Calculated properties

At the r2SCAN+rVV10 level, Ta(OEt)5 adsorbed on bare Cu(111) (coverage 0.67 per nm², intact) shows a shortest Ta(adsorbate)-Cu(surface) bond length of 2.94 Å, a shortest O(adsorbate)-Cu(surface) bond length of 2.04 Å, a maximum change in Ta–O bond length upon adsorption of 0.119 Å, a maximum change in C–O bond length upon adsorption of 0.029 Å and a maximum change in C–H bond length upon adsorption of 0.012 Å.